crystal	case	method	remark	standard reduction potential vs. SHE [V]
the aqueous half-reaction [Co(OH)4(H2O)2]⁻ + e⁻ ⇌ [Co(OH)4]²⁻ + 2 H2O	-	LC-ωPBE-D3(BJ)/SMD//B3LYP-D4 with no outer waters and a literature proton hydration energy	the same calculation in ωB97M-V/SMD missed its lab check; the method's mean absolute error on like measurements is 0.44 V	0.77
aqueous half-reaction [Ni(OH)(H2O)5]²⁺ + H⁺ + e⁻ ⇌ [Ni(H2O)6]²⁺	-	PBE0-D3(BJ)/SMD//B3LYP-D4 with 12 explicit outer waters	the method's mean absolute error on like measurements is 0.19 V; a ligand is largely a radical, so the oxidation state is only formal	2.58
aqueous half-reaction [WO(OH)(H2O)4]²⁺ + H⁺ + e⁻ ⇌ [W(OH)2(H2O)4]²⁺	-	ωB97M-V/SMD//B3LYP-D4 with no outer waters	this method missed its lab check; the method's mean absolute error on like measurements is 0.49 V	-0.40
aqueous half-reaction [Ru(C4H4O6)(H2O)4]⁺ + e⁻ ⇌ [Ru(C4H4O6)(H2O)3] + H2O	ligand, in any protonation state: L-tartrate	r2SCAN-D4/SMD//B3LYP-D4 with 12 explicit outer waters	the method's mean absolute error on like measurements is 0.30 V; a structure keeps a stray imaginary mode	-0.53
the aqueous half-reaction [VCl2(H2O)4]⁺ + e⁻ ⇌ [VCl2(H2O)4]	-	ωB97M-V/SMD//B3LYP-D4 with 12 explicit outer waters	the method's mean absolute error on like measurements is 0.19 V	-0.12
aqueous half-reaction [CuI(H2O)4]⁺ + e⁻ ⇌ [CuI(H2O)3] + H2O	-	LC-ωPBE-D3(BJ)/SMD//B3LYP-D4 with no outer waters and a literature proton hydration energy	the same calculation in ωB97M-V/SMD missed its lab check; the method's mean absolute error on like measurements is 0.44 V	0.88
the aqueous half-reaction [MoO2(OH)2(H2O)] + e⁻ ⇌ [MoO(OH)4]⁻	-	r2SCAN-D4/SMD//B3LYP-D4 with no outer waters and a literature proton hydration energy	the same calculation in ωB97M-V/SMD missed its lab check; the method's mean absolute error on like measurements is 0.26 V	-0.45
the aqueous half-reaction [WO3(OH)]⁻ + 2 H2O + H⁺ + e⁻ ⇌ [WO(OH)4(H2O)]⁻	-	PBE0-D3(BJ)/SMD//B3LYP-D4 with 12 explicit outer waters	the method's mean absolute error on like measurements is 0.19 V	-0.76